compound, symmetry, case, theory, "near-Fermi-level density of states (DOS, window half-width ≈ 0.2 eV) [states/eV per atom]", ⟨v_F⟩ [10⁵ m/s]
rhombohedral NbTiCN, R3m, P = 7.5 GPa, optB88-vdW, 0.350, 6.232